Computed values

Task: estimate the hybrid DFT (HSE06) result for Sr₆BiFe(BO₃)₆ (R3̄, rhombohedral).
Answer: computed minimum direct band gap 3.30 eV and computed fundamental gap including spin–orbit effects 3.22 eV

Task: estimate the hybrid DFT (HSE06) result for rubidium cerium tin sulfide (Rb₃Ce₂SnS₆) (C2/m, monoclinic).
Answer: computed minimum direct band gap 0.40 eV

Q: What does hybrid DFT (HSE06) give for KNa₂AsBr₆ (R3, rhombohedral)?
A: The computed minimum direct band gap is 4.09 eV, the computed fundamental gap including spin–orbit effects is 3.92 eV and the computed direct band gap with SOC is 3.92 eV.

Task: estimate the hybrid DFT (HSE06) result for Bi6GeTe10 (R-3m).
Answer: computed minimum direct band gap 0.92 eV and computed fundamental gap including spin–orbit effects 0.00 eV